Formula & Space group & System & Method & Remark & Tunneling current density at 0.3 V reverse bias [log₁₀ of A/cm²] \\
\hline
In$_6$PtGe$_2$O$_9$ & Fm$\bar{3}$m & donors: 10, acceptors: 10, bias: 0.3, permittivity: 8.38 & Kwant, on bands from HSE06 with spin-orbit coupling & with a chosen permittivity of 8.38 & -0.3 \\
calcium tin oxide (Ca$_2$SnO$_4$) & Pbam & - & Kwant, on bands from HSE06 with spin-orbit coupling & or less & -6 \\